Task: estimate the HSE06 result for a H interstitial (H_i) in Mg2HgTe3 in Cc, #9.
Answer: (+/-) thermodynamic transition level above the valence band edge 1.27 eV and (+/-) thermodynamic transition level below the conduction band edge 0.80 eV

Task: estimate the r²SCAN+rVV10 with HSE06 band edges result for a Se vacancy (VSe) in α-GeSe in Pnma, #62.
Answer: zero-phonon line for electron capture in charge state +2 0.85 eV, relaxation energy for electron capture in charge state +2 0.38 eV, mean energy of the phonons coupled to electron capture by a center of charge +2 9 meV, lower-bound estimate of the Huang–Rhys parameter S for electron trapping in charge state +2 42.2, classical activation energy for non-radiative electron capture by a centre of charge +2 0.15 eV and E_em (radiative e⁻ capture, initial charge +2) 0.48 eV